Calculated properties

With RPBE on rescaled r2SCAN geometries, we obtain for oxygen trapped by the cobalt vacancy in cobalt disilicide (Fm-3m, cubic) (O at a site neighboring 2 Si) (remark: not checked against measurements) an interstitial O–vacancy binding energy without zero-point correction (positive = attractive) of 1.15 eV and an E_b(O–vacancy) for interstitial O (positive = bound, incl. r²SCAN ZPE) of 1.15 eV.